Simulation summary

formula	system	theory	remark	oxygen-17 quadrupolar coupling C_Q [MHz]	electric field gradient asymmetry parameter
non-crystalline InGaZnO₄ formed by cooling at 270 kelvin per picosecond	O atom (bonded to 3 In; 3.17 Å from the defect) at an O vacancy holding two H (charge 0; as two H on metals; the missing O was bonded to 2 In, 1 Ga and 1 Zn; nearest metals Ga at 1.8 Å, In at 2.2 Å, In at 2.3 Å, Zn at 2.3 Å and In at 3.6 Å)	r2SCAN	such values missed their lab check; a learned potential made the glass	4.65	0.86